Task: estimate the HISS result for a (010) slab of NiPt₅GeSi₂ (Amm2) (11.5 Å thick film).
Answer: density of electronic states g(E) within roughly 0.2 eV on either side of the Fermi level 0.170 states/eV per atom

Q: What does TM give for a film with its surfaces parallel to the (110) planes of MoP (around 8 Å in thickness)?
A: The density of electronic states g(E) within roughly 0.2 eV on either side of the Fermi level is 0.803 states/eV per atom.

Task: estimate the r2SCAN+SOC result for a (110) slab of W₅Ta₄Ti (P4/mmm) (9.0 Å thick film).
Answer: density of electronic states g(E) within roughly 0.2 eV on either side of the Fermi level 0.914 states/eV per atom

Task: estimate the DFT-PBEsol result for Pd₂YMg (P4/mmm).
Answer: density of electronic states g(E) within roughly 0.2 eV on either side of the Fermi level 0.399 states/eV per atom, average electron speed at the Fermi level 6.613 10⁵ m/s, Hill shear modulus 33.30 GPa, polycrystalline Young's modulus (Hill) 89.92 GPa, single-crystal elastic constant C11 122.7 GPa and single-crystal elastic constant C12 85.24 GPa